Ni6ZnGe [P4/mmm, no. 123] | r2SCAN (remark: doubtful: it includes the strain energy of another functional's geometry) | energy of mixing from Ni3Ge and Ni3Zn in the Pm-3m structure: -0.705 meV/atom